OFR2 run on scheelite-type BaWO4, Ge-on-W substitution (Ge_W), 25% Ge finished: net spin magnetisation per cell = 2 μ_B, largest single-site spin moment (m_max) = 0.513 μ_B
SG4 run on CaZn2Sn2 [Fmmm] finished: volume = 23 Å³/atom
r2SCAN run on TiV3(100) surface [#129], 7.5 Å film finished: E_surf = 2.3 J/m2
r2SCAN run on Ag3BiSe4 [#121], Mg-on-Ag substitution (Mg_Ag) (site 1 of 2), 1 in 12 finished: ΔE_sub = -2.6 eV